DFT results

DFT-PBEsol gives ZrSnSi2O8 (space group I-4) (1 + 1 superlattice) a formation enthalpy of -2.69 eV atom⁻¹.